We ran r²SCAN+rVV10 on a neutral As atom on Si's site in H-covered Si(001)-2×1, strained by +1.5% in its plane (2.44 nm² cell) and found that its average bond length between an As atom in the sixth atomic layer and its host neighbors is 2.44 Å, its mean length of the As atom's bonds to the host (in the ninth atomic layer) is 2.44 Å and its mean length of the As atom's bonds to the host (in the top atomic layer, without that site's H) is 2.44 Å.